Computed values

CaRh2P2 [I4/mmm], (001) surface by r2SCAN meta-GGA -> surface energy per unit area 1.0 J/m2